| Crystal | Space group | System | Method | Remark | Result |
|---|---|---|---|---|---|
| CrCuTe4 | P2/m | +1.5% biaxial strain in the (100) plane | PBEsol | without LO-TO splitting | top zone-centre optical mode 244 1/cm |
| tetragonal Fe5Ni | P4/mmm, No. 123 | -3% axial strain in the [001] direction | PBEsol | not the ground state | net spin moment 2.02 μB per atom |